rev-vdW-DF2 gives SiH3CH3 adsorbed on Si-terminated IrSi(011) (axes b < a < c) precovered with 4.4 PF3 per nm² (1.57 nm² cell) (remark: this method missed its lab check on clean surfaces; it may split as it lands) a change in adsorption energy from the clean surface (positive if weaker) of 0.12 eV.
DFT-r2SCAN predicts that Sn_i migration in hexagonal HfB2 (hafnium diboride) in #191 (remark: not checked against measurements; may not be converged with the cell's size) has a solution energy at the highest saddle (against bulk Sn) of 17.18 eV.
rev-vdW-DF2 predicts that CH3N(CH3)CHC(CH3)O* → N(CH3)2* + CH3C(CH)O* on the Al/Cu-terminated η2-CuAl(001) surface, indexed with b < c < a (remark: this method missed its lab check) has an activation barrier from the adsorbed reactant of 0.68 eV.
r2SCAN + T-matrix gives the H_P defect in InP (indium monophosphide) (charge +2, H relaxed off the site) (remark: not checked against measurements; the defect's scattering is probably a little low; a charged defect's resonance can depend on the cell's size) a lowest resonant phonon-scattering frequency (sharp or broad, from the scattering phase shifts) of 1.4 THz.